Calculated properties

With DFT (PBEsol), we obtain for Hf4TiVN4 (Cm) a formation energy of -1.55 eV/atom.
Calculations on Ti5MnRh4 (P4/mmm) with PET-OMat-S (machine-learned potential) yield a volume of 14.6 Å³/atom.
With MACE-MPA-0 (machine-learned potential), we obtain for ordered MgSn0.5Si0.5As2 (I-4) a volume of 26.1 Å³/atom.
With DFT (r2SCAN), we obtain for the (100) ordered InP0.2As0.4Sb0.4 surface (I-4m2) (t_film = 4.4 Å) a surface energy of 0.43 J/m2.
Calculations on an isolated sheet of In2SiS2Se (P-1) (2-layer slab) with SCAN yield an ionization potential of 4.90 eV.
Calculations on substitutional gold on the germanium site (AuGe) in ilmenite-type zinc metagermanate (substituted fraction x = 1/8) with hybrid DFT (HSE06) yield a substitution energy of 7.16 eV.
With r²SCAN+rVV10+SOC, we obtain for a neutral missing gold atom (VAu) (site 2 of 3) in NiAu5Cu6 (Cmmm) (36-atom host supercell) a density of states within about 0.4 eV of the Fermi level of 0.360 states/eV per atom.
With PET-OMAD-S+D3(BJ) (machine-learned potential), we obtain for the (11-20) surface of CdZn2Se2Te (P3m1) (8.4 Å film) a surface energy of 0.55 J/m2.
With DFT (PBEsol), we obtain for the (100) Sr3GeO surface (Pnma) (t_film = 10.6 Å) an ionization potential of 1.93 eV.
With HISS, we obtain for the (001) Au5In2 surface (C2/c) (t_film = 11.3 Å) (remark: doubtful: it includes the strain energy of another functional's geometry) a surface energy of 0.94 J/m2.
Calculations on the (11-20) ordered K1.5Na1.5Bi surface (P3m1) (t_film = 11.3 Å) with DFT (PBEsol) yield an electron affinity of 2.78 eV.
With DFT (r2SCAN), we obtain for sodium manganese trichloride (R-3) a magnetic moment of 1.00 μB/atom.
With hybrid DFT (HSE06), we obtain for Hf7Ta (Im-3m) a computed band gap of 0.00 eV.
Calculations on NaAu3TiTe4 (P-43m) with HISS yield a computed widest gap near the Fermi level of 1.667 eV and a computed gap between filled and empty levels of 1.667 eV.
Calculations on substitutional vanadium on the molybdenum site in double perovskite Sr2CaMoO6 (substituted fraction x = 1/4) with vdW-DF2 yield a net spin moment of the cell of 1 μB and a largest spin moment on one atom of 0.233 μB.
With SCAN, we obtain for Rb2Mg3GeP4 (C222) a computed widest gap near the Fermi level of 1.161 eV and a computed gap between filled and empty levels of 1.161 eV.
With r²SCAN+D3(BJ)-ATM+SOC, we obtain for a neutral missing platinum atom (VPt) (site 3 of 4) in Ca2Pt7GaP3 (I-4m2) (relative to the pure elements, supercell of 26 atoms) (remark: doubtful: it includes the strain energy of another functional's geometry) a formation energy of 1.18 eV.
With r²SCAN+rVV10, we obtain for the (110) Ti2WAl surface (P4/mmm) (t_film = 9.1 Å) a density of states within about 0.2 eV of the Fermi level of 0.913 states/eV per atom.
Calculations on ordered OsSbTe0.75S0.25 (P1) with PET-MAD-S 1.6 (machine-learned potential) yield a volume of 21.7 Å³/atom.
Calculations on BiYO3 (Pna21) with DFT (PBEsol) yield an onset of strong absorption (10 per μm) of 3.332 eV, a reflectance at 589 nm of 19.87 %, a refractive index at 589 nm of 2.609, an extinction coefficient at 589 nm of 0.000, a refractive index at 193 nm of 2.179 and an extinction coefficient at 193 nm of 1.589.
Calculations on phosphorus (Amm2) with r²SCAN+D3(BJ) yield a lattice constant a of 3.247 Å, a lattice constant b of 9.947 Å and a lattice constant c of 7.864 Å.
With r²SCAN+SOC, we obtain for the (010) surface of Au2CuSn3 (Cmcm) (11.2 Å film) (remark: doubtful: it includes the strain energy of another functional's geometry) a surface energy of 0.67 J/m2.
Calculations on a neutral missing platinum atom (VPt) (site 1 of 4) in Nb2Pt9Al (P4/mmm) (24-atom host supercell) with PBEsol+DMFT yield a largest lasting moment of a d shell in the paramagnet of 0.164 μB and a largest instantaneous moment of a d shell of 1.704 μB.
With HISS, we obtain for the (100) surface of CdZnO2 (Pna21) (5.9 Å film) an electron affinity of 3.94 eV.